Computed values

When α-AlF3 (space group R-3c) is calculated with revPBE, the mean electron mass is 0.55 electron masses.
We ran PBE on MgCdZn2S4 (space group Pm) (+3% (001) biaxial strain) and found that its mean electron mass is 0.18 electron masses.
When Na3Cl2Br (space group P-6m2) is calculated with PW91, the mean electron mass is 0.38 electron masses.
We ran r2SCAN on ScCu2InO4 (space group C2/m) (+3% (010) biaxial strain) and found that its mean electron mass is 0.51 electron masses.
When Ag2LiCl2Br (space group P3m1) (-1.5% (0001) biaxial strain) is calculated with PBE, the mean electron mass is 0.31 electron masses.
We ran PBEsol on KLi4NbO5 (space group P-1) (+1.5% biaxial strain in the (001) plane) (remark: doubtful) and found that its mean electron mass is 4.21 electron masses.
We ran r²SCAN+rVV10 on W2SSeTe2 (space group P3m1) (at 2 GPa) and found that its mean electron mass is 0.46 electron masses.
When LuAl3O6 (space group R-3) is calculated with PBE+D3(BJ), the mean electron mass is 0.39 electron masses.
We ran PBEsol on NaAgFBr (space group R3m) and found that its mean electron mass is 0.34 electron masses.
We ran GLLB-SC on ScGa2AlO6 (space group R3) and found that its mean electron mass is 0.41 electron masses.
When δ-LiAlO2 is calculated with PBEsol, the mean electron mass is 0.45 electron masses.
When WMo3S8 (space group P-6m2) (+2% biaxial strain in the (0001) plane) is calculated with GFN1-xTB (tight binding) (remark: doubtful: it relaxed to a cell whose proportions differ from the given one's by over 8%), the mean electron mass is 0.81 electron masses.
We ran r2SCAN on La2ScLuO6 (space group Pm) and found that its mean electron mass is 3.32 electron masses.
When GeTiO3 (space group P4mm) is calculated with mBJ (remark: doubtful), the mean electron mass is 1.47 electron masses.
When Ga2B3P5 (space group Imm2) (uniaxially strained by +2.4% along [001], zero transverse strain) is calculated with PBEsol (remark: doubtful: the gap is so narrow that the bands may be inverted), the mean electron mass is 0.33 electron masses.
When GeC3O8 (space group C2) is calculated with AM05, the mean electron mass is 0.90 electron masses.
When SnPtS4 (space group P-3m1) is calculated with LDA, the mean electron mass is 0.39 electron masses.
When Li7Mn4IrO12 (space group C2) is calculated with r2SCAN, the mean electron mass is 2.40 electron masses.
When B6P5N (space group Cm) (+1.5% shear strain between [100] and [010]) is calculated with LDA (remark: doubtful), the mean electron mass is 0.35 electron masses.
When TiSiC2 (space group P3m1) is calculated with LDA, the mean electron mass is 0.86 electron masses.
We ran PBE on GeSi2N4 (space group Pm) (+0.75% (100) biaxial strain) and found that its mean electron mass is 0.39 electron masses.
When cubic K2SiF6 (space group Fm-3m) ([001] axis strained uniaxially by +1.6%) is calculated with PBE, the mean electron mass is 0.58 electron masses.
We ran PBE on Pb2ZnCl6 (space group I4/mmm) and found that its mean electron mass is 0.43 electron masses.
When GaS (space group P63mc) is calculated with PBE+D3(BJ), the mean electron mass is 0.49 electron masses.
When LiBeAs (space group P4/nmm) ([100] axis strained uniaxially by +2%) is calculated with WC, the mean electron mass is 0.30 electron masses.
We ran LDA on BN (space group P-6m2) (+4.5% biaxial strain in the (0001) plane, other dimensions held) (remark: doubtful) and found that its mean electron mass is 0.97 electron masses.
When a sheet of Mo3S5Te (+1% biaxial strain in its plane) is calculated with GFN1-xTB (tight binding), the mean electron mass is 0.58 electron masses.
We ran PBE+D3(BJ) on rock-salt BaSe (space group Fm-3m) (at 1.5 GPa) and found that its mean electron mass is 0.39 electron masses.
We ran PBEsol on HfGeSi2O8 (space group P3m1) (under an applied pressure of 3 GPa) and found that its mean electron mass is 0.63 electron masses.
When YGaAlN3 (space group P3m1) is calculated with PBEsol, the mean electron mass is 0.38 electron masses.
When Pb5S2Se3 (space group R-3m) is calculated with r2SCAN (remark: doubtful), the mean electron mass is 0.16 electron masses.
We ran PBE on ScInSi2O7 (space group C2) (under biaxial strain of +2% in the (010) plane, other dimensions fixed) and found that its mean electron mass is 0.52 electron masses.